DFT results

Compound & System & Theory & Remark & Result \\
\hline
mono-F-terminated Si(100)-(2×1) (one F bonded to each dimer atom) & etch step F2(g) → F (on a further Si and a further Si) + F (on a further Si), with the surface's Si-Si parted (the first reaction of F2 near the Si-Si back bond of (*Si)SiF3; once the site has reacted with 2 F2; Ge in place of one of the site's Si neighbours), 1.18 nm² cell & HSE06-D3(BJ)//r2SCAN+rVV10 & not checked against measurements; a ligand bridges two atoms, which the equation doesn't show & energy of reaction, separated reactants to product -5.51 eV \\
reaction Ru(acac)* → Ru* + acac* on Ru(10-11) & acac: acetylacetonate & optB88-vdW//rev-vdW-DF2 & this method puts whole depositions too far uphill; close to its periodic image, so may depend on the cell's size & energy of reaction with all species adsorbed separately -0.17 eV \\
the reaction Ni(dmap)* + H* → Ni* + Hdmap* on Al/Ni-terminated NiAl(110) & Hdmap: 1-dimethylamino-2-propanol, dmap: 1-dimethylamino-2-propoxide & RPBE//rev-vdW-DF2 & this method puts whole depositions too far uphill & energy of reaction with all species adsorbed separately 0.89 eV \\
the reaction W(C6H6)2* → W(C6H6)* + C6H6* on Si-terminated tetragonal WSi2(112) & - & rev-vdW-DF2 & this method puts whole depositions too far uphill & energy of reaction with all species adsorbed separately -3.55 eV \\
fluorinated (110) facet of rutile-phase TiO$_2$ bearing 5.2 terminally bonded and 5.2 bridge-bonded fluorine atoms per nm² & etch step *TiF2 + *O + HF(g) + HF(g) → *TiF2-F + *O-H + HF(g) (HF splitting its H-F bond over TiF2 and O, with a second HF as the proton's relay), at a site where one Ti atom starts bonded to O at 1.86, O at 1.90, O at 1.90, O at 2.02, F at 1.97, F at 1.97 Å, 1.15 nm² cell & ωB97M-V//r2SCAN+rVV10 & not checked against measurements; other bonds change too; sensitive to the slab's thickness; the surface is metastable, as it has a lower form & E$_{rxn}$ at the best site found, isolated reactants to isolated products -1.05 eV \\
the reaction Al(iPr-amd)Cl2* → Al(iPr-amd)Cl* + Cl* on Al-terminated θ-CuAl2(001) & iPr-amd: N,N'-diisopropylacetamidinate & rev-vdW-DF2 & this method puts whole depositions too far uphill & energy of reaction with all species adsorbed separately -0.19 eV \\
amorphous phase of Na$_2$Si$_2$O$_5$ & reaction Si-O + H2O → Si-OH + H-O of one molecule with one Si-O bond, mean over 3 typical bonds & rev-vdW-DF2 on r2SCAN+rVV10 geometries & the same calculation in r2SCAN+rVV10 missed its lab check on reaction energies; a learned potential made the glass; the search is unsure in glasses with a metal; at some sites the attacked bond doesn't fully break; at some sites it includes a lasting rearrangement of the glass & reaction energy ΔE referenced to the isolated molecule and the bare glass, negative if favorable 0.16 eV \\
ligand dissociation Co(CH$_3$CH(CH$_3$)NCHCHNC(CH$_3$)CH$_3$)* → Co* + CH$_3$CH(CH$_3$)NCHCHNC(CH$_3$)CH$_3$* on the mixed Al/Co-terminated (110) face of CoAl & - & r2SCAN+rVV10//rev-vdW-DF2 & this method puts whole depositions too far uphill; the energy of spin polarization is rev-vdW-DF2's; the program warned about an electronic state; the slab's lower magnetic state isn't used & energy of reaction with all species adsorbed separately -0.03 eV \\
OH/H$_2$O-terminated AlN(0001) (3:1 ratio, all topmost Al sites occupied) & etch step *Al + *OH + HF(g) + HF(g) → *Al-F + HF(g) + H2O(g) (HF turning OH into H2O, with a second HF as the proton's relay), 1.00 nm² cell & HSE06-D3(BJ)//r2SCAN+rVV10 & not checked against measurements; the polar slab has an unscreened field; the surface is metastable, as it has a lower form & ΔE$_r$ for the most favorable site identified (isolated reactants → isolated products) -0.47 eV \\
bare amorphous HfO2 & reaction HfCl4 → HfCl3* + Cl* (dissociative adsorption), 1.19 nm² cell & HSE06-D3(BJ)//r2SCAN+rVV10 & not checked against measurements; one patch of a glass that a learned potential made & final-state energy referenced to the separated reactants -2.82 eV; reaction energy (from the separated reactants to the product, at the best site found) -4.07 eV \\
SiO$_2$(101) (α-cristobalite) with a surface hydroxyl density of 4.9 nm⁻² in the form of single silanols & etch step (*CH2)2(*O)SiF + H(g) → (*CH2)(*O)SiF• + *CH3 (H• breaking the Si-C back bond, from the C side; CH2 in place of two of the site's O neighbours), 1.63 nm² cell & ωB97M-V//r2SCAN+rVV10 & not checked against measurements; the product probably lies well above its usual form & energy of reaction, separated reactants to product -0.05 eV \\
N$_2$H$_4$* → 2 NH$_2$* on Cp-precovered Mo(110) (2.3 Cp/nm²) & 1.75 nm² cell & optB88-vdW//rev-vdW-DF2 & not checked against measurements & energy of reaction with all species adsorbed separately -2.91 eV \\